First-principles data

a (10-10)-oriented wurtzite InP surface (14.3-Å-thick slab) was studied in Vashishta (force field), where its surface energy equals 0.5 J m-2. When InP (F-43m) is measured, the surface energy is 0.86 J/m² ((110) face, fracture surface energy). Within r2SCAN meta-GGA, the (001) surface of rock-salt NbC (Fm-3m) (11.2 Å film) (remark: doubtful: it includes the strain energy of another functional's geometry) is found to have a surface energy of 1.6 J m-2. In experiments on NbC (Fm-3m), the mean surface energy is 2.35 J/m².